Compound & Space group & Theory & Result \\
\hline
orthorhombic Ca6Pd5Pt & Cmmm & r2SCAN & mean Bader charge on calcium atoms 1.34 e; mean Bader charge on palladium atoms -1.28 e; mean Bader charge on platinum atoms -1.66 e \\
rhombohedral Sr2Au6Al3 & R-3c & r2SCAN & mean Bader charge on strontium atoms 1.46 e; mean Bader charge on gold atoms -1.28 e; mean Bader charge on aluminum atoms 1.59 e \\
TlHgBr5 & C2/c & r2SCAN+rVV10 & mean Bader charge on thallium atoms 1.09 e; mean Bader charge on mercury atoms 0.78 e; mean Bader charge on bromine atoms -0.37 e \\
SrCa3Mg3 & Cmmm & r2SCAN & mean Bader charge on strontium atoms 1.12 e; mean Bader charge on calcium atoms 1.10 e; mean Bader charge on magnesium atoms -1.48 e \\
tetragonal LiHgInF6 & P42nm & r2SCAN & mean Bader charge on lithium atoms 0.93 e; mean Bader charge on mercury atoms 1.36 e; mean Bader charge on indium atoms 2.20 e; mean Bader charge on fluorine atoms -0.75 e \\
orthorhombic Ca2Rh3Ir2B4 & Fmmm & r2SCAN & mean Bader charge on calcium atoms 1.43 e; mean Bader charge on rhodium atoms -0.40 e; mean Bader charge on iridium atoms -0.83 e; mean Bader charge on boron atoms 0.00 e \\
tetragonal Sc2MnZnC & P4/mmm & r2SCAN & mean Bader charge on scandium atoms 1.58 e; mean Bader charge on manganese atoms 0.32 e; mean Bader charge on zinc atoms -1.40 e; mean Bader charge on carbon atoms -2.07 e \\
tetragonal Mg5PtIn & P4/mmm & r2SCAN & mean Bader charge on magnesium atoms 1.45 e; mean Bader charge on platinum atoms -4.23 e; mean Bader charge on indium atoms -3.03 e \\
triclinic C7H11NO4S & P-1 & r2SCAN+rVV10 & mean Bader charge on carbon atoms 0.01 e; mean Bader charge on hydrogen atoms 0.30 e; mean Bader charge on oxygen atoms -1.37 e; mean Bader charge on nitrogen atoms -1.22 e; mean Bader charge on sulfur atoms 3.41 e \\
1T-silicon ditelluride & P-3m1 & r2SCAN+rVV10 & mean Bader charge on silicon atoms 0.74 e; mean Bader charge on tellurium atoms -0.37 e \\
tetragonal Rb4CoO4 & P42/nmc & r2SCAN+U & mean Bader charge on rubidium atoms 0.83 e; mean Bader charge on cobalt atoms 1.65 e; mean Bader charge on oxygen atoms -1.24 e \\
monoclinic GdTa4O12 & Pm & r2SCAN & mean Bader charge on gadolinium atoms 2.20 e; mean Bader charge on tantalum atoms 3.07 e; mean Bader charge on oxygen atoms -1.21 e \\
tetragonal Sc2InAlC & P4/mmm & r2SCAN & mean Bader charge on scandium atoms 1.54 e; mean Bader charge on indium atoms -1.74 e; mean Bader charge on aluminum atoms 1.50 e; mean Bader charge on carbon atoms -2.83 e \\
FePd6Zn5 & C2/m & r2SCAN & mean Bader charge on iron atoms 0.70 e; mean Bader charge on palladium atoms -0.50 e; mean Bader charge on zinc atoms 0.46 e \\
orthorhombic Cu5As & Cmmm & r2SCAN & mean Bader charge on copper atoms 0.09 e; mean Bader charge on arsenic atoms -0.44 e \\
monoclinic Li2CrUSe4 & P2/m & r2SCAN & mean Bader charge on lithium atoms 0.90 e; mean Bader charge on chromium atoms 1.19 e; mean Bader charge on uranium atoms 1.90 e; mean Bader charge on selenium atoms -1.22 e \\
monoclinic Ir2Ga9 & P21/c & r2SCAN & mean Bader charge on iridium atoms -1.38 e; mean Bader charge on gallium atoms 0.31 e \\
Hf6Zr3N & Cmc21 & r2SCAN & mean Bader charge on hafnium atoms 0.03 e; mean Bader charge on zirconium atoms 0.60 e; mean Bader charge on nitrogen atoms -1.98 e \\
tetragonal Mg2As & I4/mmm & r2SCAN & mean Bader charge on magnesium atoms 1.57 e; mean Bader charge on arsenic atoms -2.58 e \\
tetragonal Ir5Zn & P4/mmm & r2SCAN & mean Bader charge on iridium atoms -0.11 e; mean Bader charge on zinc atoms 0.53 e \\
LaY2Co2 & C2/c & r2SCAN & mean Bader charge on lanthanum atoms 0.63 e; mean Bader charge on yttrium atoms 1.37 e; mean Bader charge on cobalt atoms -1.69 e \\
CsK2Ag3Bi2 & R-3m & r2SCAN+rVV10 & mean Bader charge on cesium atoms 0.69 e; mean Bader charge on potassium atoms 0.76 e; mean Bader charge on silver atoms -0.24 e; mean Bader charge on bismuth atoms -0.75 e \\
Sc4BSe3 & Cmmm & r2SCAN & mean Bader charge on scandium atoms 1.64 e; mean Bader charge on boron atoms -2.29 e; mean Bader charge on selenium atoms -1.43 e \\
orthorhombic LaNi6Al6 & Immm & r2SCAN & mean Bader charge on lanthanum atoms 1.21 e; mean Bader charge on nickel atoms -1.31 e; mean Bader charge on aluminum atoms 1.11 e \\